Simulation summary

MoCs2OCl5(100) [I4mm, no. 107], 3.6-Å-thick slab / HSE12s / EA 3.7 eV
AgYBaSe3(110) [Cmcm, no. 63], 12.1-Å-thick slab / DFT (LDA) / EA 3.3 eV
PbGeI4 [C2/m, no. 12], free-standing 2D crystal, number of layers: 4 / r2SCAN+rVV10 / EA 3.8 eV
RbNaO [P4/nmm], (100) surface, 8.1 Å film / DFT-PBEsol / EA 1.4 eV
Pt3TeS5 [Cm, no. 8], free-standing 2D crystal, number of layers: 2 / r2SCAN+rVV10 (remark: doubtful) / EA 4.3 eV
ordered Cd0.8Zn0.2Te(100) [I-4, no. 82], 10.1-Å-thick slab / r2SCAN+D4 / EA 3.9 eV
BSe [R-3m, no. 166], free-standing 2D crystal, 1 layer thick / rev-vdW-DF2 / EA 3.0 eV
Al2PSb [I-42d], (110) surface, 10.3 Å film / HSE12 / EA 4.3 eV